First-principles data

CrRh (space group Cmmm); r2SCAN meta-GGA; Fermi-level DOS projected onto Cr 3d orbitals (per eV per Cr atom): 0.76; Fermi-level DOS projected onto Rh 4d orbitals (per eV per Rh atom): 0.62
CaMg₁₄Sn (space group Amm2); r2SCAN meta-GGA; Fermi-level DOS projected onto Ca 3d orbitals (per eV per Ca atom): 0.79; Fermi-level DOS projected onto Sn 5s orbitals (per eV per Sn atom): 0.042; Fermi-level DOS projected onto Sn 5p orbitals (per eV per Sn atom): 0.47
HfPd₄Zn₃ (space group Pmma); r2SCAN meta-GGA; Fermi-level DOS projected onto Hf 5d orbitals (per eV per Hf atom): 0.68; Fermi-level DOS projected onto Pd 4d orbitals (per eV per Pd atom): 0.14; Fermi-level DOS projected onto Zn 3d orbitals (per eV per Zn atom): 0.006
MgRh₆SiAs₃ (space group P6̄m2); r2SCAN meta-GGA; Fermi-level DOS projected onto Rh 4d orbitals (per eV per Rh atom): 0.54; Fermi-level DOS projected onto Si 3p orbitals (per eV per Si atom): 0.13; Fermi-level DOS projected onto As 4s orbitals (per eV per As atom): 0.053; Fermi-level DOS projected onto As 4p orbitals (per eV per As atom): 0.28
YZn₂ (space group Fd3̄m); r2SCAN meta-GGA; Fermi-level DOS projected onto Y 4d orbitals (per eV per Y atom): 1.00; Fermi-level DOS projected onto Zn 3d orbitals (per eV per Zn atom): 0.011
ScNi₁₂ (space group I4/mmm); r2SCAN meta-GGA; Fermi-level DOS projected onto Sc 3d orbitals (per eV per Sc atom): 0.28; Fermi-level DOS projected onto Ni 3d orbitals (per eV per Ni atom): 1.39
LiPd₇ (space group Fm3̄m); r2SCAN meta-GGA; Fermi-level DOS projected onto Pd 4d orbitals (per eV per Pd atom): 1.18
Mg3Ag2Zn4 (space group C2/m); r2SCAN meta-GGA; Fermi-level DOS projected onto Ag 4d orbitals (per eV per Ag atom): 0.026; Fermi-level DOS projected onto Zn 3d orbitals (per eV per Zn atom): 0.004
PdAu₂Bi₄ (space group R3̄m); r²SCAN+rVV10; Fermi-level DOS projected onto Pd 4d orbitals (per eV per Pd atom): 0.27; Fermi-level DOS projected onto Au 5d orbitals (per eV per Au atom): 0.11; Fermi-level DOS projected onto Bi 6s orbitals (per eV per Bi atom): 0.039; Fermi-level DOS projected onto Bi 6p orbitals (per eV per Bi atom): 0.53
LaAu₄InAl₂ (space group R3̄m); r2SCAN meta-GGA; Fermi-level DOS projected onto La 5d orbitals (per eV per La atom): 0.52; Fermi-level DOS projected onto La 4f orbitals (per eV per La atom): 0.080; Fermi-level DOS projected onto Au 5d orbitals (per eV per Au atom): 0.063; Fermi-level DOS projected onto In 5s orbitals (per eV per In atom): 0.057; Fermi-level DOS projected onto In 5p orbitals (per eV per In atom): 0.33; Fermi-level DOS projected onto Al 3p orbitals (per eV per Al atom): 0.36
HfCuGa2 (space group P4/mmm); r2SCAN meta-GGA; Fermi-level DOS projected onto Hf 5d orbitals (per eV per Hf atom): 0.63; Fermi-level DOS projected onto Cu 3d orbitals (per eV per Cu atom): 0.12; Fermi-level DOS projected onto Ga 4s orbitals (per eV per Ga atom): 0.015; Fermi-level DOS projected onto Ga 4p orbitals (per eV per Ga atom): 0.15
ScHfNi₂Sn₂ (space group P3m1); r2SCAN meta-GGA; Fermi-level DOS projected onto Sc 3d orbitals (per eV per Sc atom): 0.75; Fermi-level DOS projected onto Hf 5d orbitals (per eV per Hf atom): 0.89; Fermi-level DOS projected onto Ni 3d orbitals (per eV per Ni atom): 0.68; Fermi-level DOS projected onto Sn 5s orbitals (per eV per Sn atom): 0.010; Fermi-level DOS projected onto Sn 5p orbitals (per eV per Sn atom): 0.34